Simulation summary

Crystal; Symmetry; Functional; Result
CoFe4Sn4; I4/m; DFT (r2SCAN); "density 7.535 g/cm³; mean distance to the nearest neighbour 2.530 Å; lattice constant a 9.568 Å; lattice constant c 3.645 Å; mean distance from the Sn site to its 6 nearest neighbours 2.768 Å"
NaLaZr2O6; P4/mmm; DFT (r2SCAN); "density 5.246 g/cm³; mean distance to the nearest neighbour 2.216 Å; lattice constant a 4.088 Å; lattice constant c 8.338 Å; mean distance from the Zr site to its 6 nearest neighbours 2.073 Å"
Cr3FeV2; R-3m; DFT (PBEsol); "density 7.337 g/cm³; mean distance to the nearest neighbour 2.441 Å; lattice constant a 4.604 Å; lattice constant c 11.60 Å; mean distance from the V site to its 16 nearest neighbours 2.756 Å"
HfMoS2Te2; P3m1; r2SCAN+D3(BJ); "density 6.989 g/cm³; mean distance to the nearest neighbour 2.587 Å; lattice constant a 3.516 Å; lattice constant c 13.18 Å; mean distance from the Hf site to its 3 nearest neighbours 2.488 Å"
C6Mo2Si3V; P3m1; DFT (r2SCAN); "density 4.864 g/cm³; mean distance to the nearest neighbour 1.916 Å; lattice constant a 3.106 Å; lattice constant c 16.31 Å; mean distance from the V site to its 4 nearest neighbours 1.951 Å"
H6K2Pd; Fm-3m; hybrid DFT (HSE06); "density 2.303 g/cm³; mean distance to the nearest neighbour 1.913 Å; lattice constant a 8.193 Å; mean distance from the K site to its 12 nearest neighbours 2.928 Å"
Ta4CoNi; F222; DFT (r2SCAN); "density 15.12 g/cm³; mean distance to the nearest neighbour 2.559 Å"
C3Mo2Zr4; P3m1; DFT (r2SCAN); "density 7.090 g/cm³; mean distance to the nearest neighbour 2.226 Å; lattice constant a 3.218 Å; lattice constant c 15.49 Å; mean distance from the Zr site to its 3 nearest neighbours 2.287 Å"
Ge5Se6; R-3m; r2SCAN+rVV10; "density 5.682 g/cm³; mean distance to the nearest neighbour 2.628 Å; lattice constant a 3.829 Å; lattice constant c 57.78 Å; mean distance from the Ge site to its 6 nearest neighbours 2.761 Å"
KRbSeZn; F-43m; DFT (PBEsol); "density 3.552 g/cm³; mean distance to the nearest neighbour 3.443 Å; lattice constant a 7.952 Å; mean distance from the Se site to its 8 nearest neighbours 3.443 Å"
Cu3HgTe4; P-43m; DFT (r2SCAN); "density 7.648 g/cm³; mean distance to the nearest neighbour 2.662 Å; lattice constant a 5.807 Å; mean distance from the Hg site to its 10 nearest neighbours 2.875 Å"
ClMgSbTe2; C2/m; DFT (r2SCAN); "density 4.650 g/cm³; mean distance to the nearest neighbour 2.779 Å; lattice constant a 14.43 Å; lattice constant b 4.077 Å; lattice constant c 10.67 Å; β of the conventional cell 96.12 °"